Simulation summary

[DFT-PBEsol] LaLuAl2O6 (R32): calculated energy band gap = 4.85 eV
[DFT (r2SCAN)] HfCr4Zn3 (P4/mmm) (remark: not the ground state): mean density of states in a window of roughly ±0.2 eV centred on EF = 0.526 states/eV per atom, spin polarization near EF = -30.78 %, shear modulus (VRH average) = 56.01 GPa, Hill-averaged Young's modulus = 141.3 GPa, stiffness matrix element C11 = 162.4 GPa, stiffness matrix element C12 = 66.40 GPa
[HSE12+SOC] CuZnGa2 (Cmcm), ε_biax = -3% in the (010) plane: V/N = 15.2 Å^3/atom
[DFT (r2SCAN)] IrNiCu9Al (P3m1): calculated energy band gap = 0.00 eV
[DFT (r2SCAN)] niobium disulfide, two-dimensional structure (remark: without LO-TO splitting): maximum zone-center phonon frequency (no LO-TO splitting) = 402 cm⁻¹
[hybrid DFT (HSE06)] zinc-blende SiSn: calculated energy band gap = 1.16 eV
[DFT (r2SCAN)] LaLuPBi (R3m): mean density of states in a window of roughly ±0.2 eV centred on EF = 0.155 states/eV per atom, average Fermi velocity = 5.407 10⁵ m/s
[LAK] NiGaSe2 (P-4m2), at p = 1.5 GPa: calculated energy band gap = 0.00 eV